ScAl7N8 (Cm), Ca on Sc's site, an ordered alloy
functional: DFT-HSE06
distance between Ca and its nearest neighbor N in the +2 charge state: 2.20 Å
calcium displacement from the lattice site in the +2 charge state: 0.12 Å
distance between Ca and its nearest neighbor N in the +1 charge state: 2.18 Å
calcium displacement from the lattice site in the +1 charge state: 0.12 Å
distance between Ca and its nearest neighbor N in the 0 charge state: 2.16 Å
calcium displacement from the lattice site in the 0 charge state: 0.11 Å